Simulation summary

- post-perovskite CaSnO$_3$, put: Y, on: Ca, density: saturated, kelvin: 300, level: hse06-edges: py-sc-fermi, on r²SCAN's energies with HSE06's band edges base-10 logarithm of the conduction-band electron concentration (cm⁻³) at T = 300 K 16.2, log₁₀ N$_D$ (dissolved donors, cm⁻³) 17.6, distance of the Fermi level below the conduction band edge (E$_c$ − E$_F$) at 300 K 0.15 eV
- MnGeO$_4$ (space group I4$_1$md, #109): r²SCAN+U total magnetic moment per atom 0.00 μB per atom
- Hf$_5$MoN$_6$ (space group C2/m, #12), dilute Pd impurity: r2SCAN Pd solution enthalpy 0.19 eV, Pd solution enthalpy at saturation 0.57 eV, lattice volume change per dissolved palladium atom 3.4 Å^3
- Ni$_7$Ru (space group Fm$\bar{3}$m, #225): OFR2 maximum local magnetic moment 0.85 μB, μ$_{0M}$ 0.69 T, magnitude of the spin polarisation P at the Fermi energy 43 %, energy advantage of parallel spin alignment over the best alternative arrangement 22 meV per magnetic atom
- Zr8N5 (space group R-3m): r2SCAN formation enthalpy -1.52 eV/atom
- TaV$_5$C$_4$ (space group C2/m, #12): r2SCAN average volume per atom 10.8 Å3/atom
- Ba$_3$HgIn (space group Pmc2$_1$, #26): r²SCAN+rVV10 mass density 5.76 g cm⁻³, energy above the convex hull of competing phases 75 meV/atom, energy of cohesion 2.45 eV/atom, electronic density of states at the Fermi level N(E$_F$) 0.79 per eV per atom
- Sr$_2$ZnO$_3$ (space group Cmc2$_1$, #36), (310) facet: r2SCAN surface energy σ 0.47 J/m2